Calculated properties

[r2SCAN+rVV10] adsorbate-free Si0.25Ge0.75(001)-2×1, gain peak (mostly the antisymmetric deformation of CH3 bonded to Si) in the infrared difference spectrum (after less before, reacting groups only, field normal to the surface, 20 cm-1 line width) of the step SiH3CH3(g) → SiH2CH3* + H* (at the two atoms of one dimer (bare Si and bare Si)), computational cell 2.5 nm² in area (remark: not checked against measurements; the product may have lower forms): IR intensity gained per cell (single-line equivalent at equal height) = 4.3 km/mol
[r2SCAN+rVV10] clean (2 × 1) Si(001) surface, gain peak (mostly the Ge-H stretch of GeH bonded to three Si) in the infrared difference spectrum (after less before, reacting groups only, field normal to the surface, 20 cm-1 line width) of the step SnH4(g) → SnH3* + H* (at neighbouring atoms of two dimers in one row (bare Ge and bare Ge)), computational cell 2.4 nm² in area (remark: not checked against measurements; the product may have lower forms): IR intensity gained per cell (single-line equivalent at equal height) = 18 km/mol
[r2SCAN+rVV10] Ru(0001) covered by a quarter monolayer of hcp-hollow O in a (2×2) structure, gain peak (mostly the antisymmetric C-H stretch of CH3 bonded to N; the lower in wavenumber of 2 such) in the infrared difference spectrum (after less before, reacting groups only, field normal to the surface, 20 cm-1 line width) of the step Hf(NMe2)4 → Hf(NMe2)3* + NMe2*, computational cell 1.0 nm² in area (remark: not checked against measurements; the product may have lower forms): IR intensity gained per cell (single-line equivalent at equal height) = 5.7 km/mol
[r2SCAN+rVV10] hydroxylated monoclinic HfO2(-111), with 2.3 terminal OH and 2.3 bridging OH per nm², gain peak (mostly the O-H stretch of hydrogen-bonded OH bonded to two Hf; the 3rd highest in wavenumber of 3 such) in the infrared difference spectrum (after less before, reacting groups only, field normal to the surface, 20 cm-1 line width) of the step O-H* + TaCl5 → O-TaCl4* + HCl, 1.3 nm² cell (remark: not checked against measurements; the product may have lower forms): IR intensity gained per cell (single-line equivalent at equal height) = 25 km/mol
[r2SCAN+rVV10] (0001) face of beta-Si3N4 carrying 6.0 NH2 sites and 6.0 NH sites per nm², gain peak (mostly the N-H stretch of NH bonded to two Si) in the infrared difference spectrum (after less before, reacting groups only, field normal to the surface, 20 cm-1 line width) of the step N-H* + B2H6 → N-B2H5* + H2, computational cell 1.5 nm² in area (remark: not checked against measurements; the product may have lower forms): IR intensity gained per cell (single-line equivalent at equal height) = 14 km/mol
[r2SCAN+rVV10] clean Al(111), gain peak (mostly the rock of CH3 bonded to N; the 2nd highest in wavenumber of 3 such) in the infrared difference spectrum (after less before, reacting groups only, field normal to the surface, 20 cm-1 line width) of the step Hf(NMe2)4 → Hf(NMe2)3* + NMe2*, computational cell 1.1 nm² in area (remark: not checked against measurements; the product may have lower forms): IR intensity gained per cell (single-line equivalent at equal height) = 6.7 km/mol
[r2SCAN+rVV10] SiO2(101) (α-cristobalite, 4.9 single silanols/nm²), gain peak (mostly the O-H stretch of hydrogen-bonded OH bonded to Si) in the infrared difference spectrum (after less before, reacting groups only, field normal to the surface, 20 cm-1 line width) of the step O-Ru(C5H5)* + H2O → O-Ru(OH)* + CpH (earlier: RuCp2 binds at O-H and loses Cp as CpH), computational cell 1.6 nm² in area (remark: not checked against measurements; the product may have lower forms): IR intensity gained per cell (single-line equivalent at equal height) = 73 km/mol
[r2SCAN+rVV10] bare Au(111), gain peak (mostly the symmetric C-H stretch of CH3 bonded to Si) in the infrared difference spectrum (after less before, reacting groups only, field normal to the surface, 20 cm-1 line width) of the step SiMe3(NMe2) → SiMe3* + NMe2*, 1.2 nm² cell (remark: not checked against measurements; the real surface's full reconstruction is left out; the product may have lower forms): IR intensity gained per cell (single-line equivalent at equal height) = 39 km/mol
[r2SCAN+rVV10] clean p(2×2)-reconstructed Ge(100) surface with asymmetric dimers, gain peak (mostly the C-H stretch of CH3 bonded to N) in the infrared difference spectrum (after less before, reacting groups only, field normal to the surface, 20 cm-1 line width) of the step SiMe3(NMe2) → SiMe3* + NMe2*, computational cell 1.3 nm² in area (remark: not checked against measurements; the product may have lower forms): IR intensity gained per cell (single-line equivalent at equal height) = 34 km/mol